{"formula": "La4SnSe2S", "sg": "Imma", "case": "119Sn Mössbauer spectroscopy", "xc": "r2SCAN+rVV10", "isomer shift against CaSnO3 or SnO2 (Sn) [mm/s]": 2.01, "quadrupole splitting (Sn) [mm/s]": 0.06, "field gradient Vzz (Sn) [×10²¹ V/m²]": -0.77, "field gradient's asymmetry (Sn)": 0.05}